With r2SCAN+rVV10, we obtain for C₇H₄CuN₄O₃ (No. 2) an average Bader volume per Cu atom of 9.4 Å3, an average Bader volume per C atom of 8.9 Å3, an average Bader volume per O atom of 15.9 Å3, an average Bader volume per N atom of 18.6 Å3 and an average Bader volume per H atom of 1.8 Å3.
With r2SCAN, we obtain for Tb5Tl3 (I4/mcm) an absorptive part of the interband relative permittivity at 3 eV of 9.5 and an absorptive part of the interband relative permittivity at 5 eV of 8.5.
With r2SCAN, we obtain for Mg₂LaAs₂ (No. 164) a shortest Mg–As distance of 2.64 Å and a shortest La–As distance of 3.16 Å.
Calculations on YBa₂HO₃ (No. 129) with r2SCAN yield a mean atoms-in-molecules (AIM) charge on Ba of 1.51 e, a mean atoms-in-molecules (AIM) charge on Y of 2.12 e, a mean atoms-in-molecules (AIM) charge on O of -1.46 e and a mean atoms-in-molecules (AIM) charge on H of -0.75 e.
With r2SCAN+rVV10, we obtain for HfY₃Cs₃S₈ (No. 166) an enthalpy of formation of -2.12 eV per atom.
With r2SCAN, we obtain for KAl₃Si₃O₁₂H₂ (No. 9) an enthalpy of formation of -2.83 eV per atom. In the lab, KAl3Si3O12H2 (muscovite, C2/c) shows a formation enthalpy of -5984.4 kJ/mol (298.15 K).
Calculations on titanium monosilicide (TiSi) (No. 63) with r2SCAN yield a spectral reflectance R(λ) at 450 nm of 46 %, a spectral reflectance R(λ) at 550 nm of 48 %, a spectral reflectance R(λ) at 633 nm of 51 % and a spectral reflectance R(λ) at 650 nm of 51 %.
With r2SCAN+U, we obtain for AlCo₂O₄ (No. 74) an elastic constant C11 of 361 GPa, an elastic constant C12 of 106 GPa, an elastic constant C13 of 164 GPa, an elastic constant C22 of 356 GPa, an elastic constant C23 of 177 GPa and an elastic constant C33 of 296 GPa.